Simulation summary

Q: What does PBEsol ΔSCF on r2SCAN+rVV10 geometries give for a surface W atom (bonded to 10 W, and to O and C of the adsorbate; level with the adsorbate-free surface's top heavy atom; one of 2 alike) beside intact adsorbed CoCp(CO)2 on clean W(110) surface (adsorbed at a surface density of 0.88 × 10¹⁴ per cm²) (remark: its lab check passed, but had no case like this; at best metastable, as a reacted form is lower)?
A: The W 4f7/2 binding energy (referenced to the Fermi level, calibrated to one measured line) is 31.47 eV and the W 4f7/2 relative binding energy (substrate line set to zero) is 0.08 eV.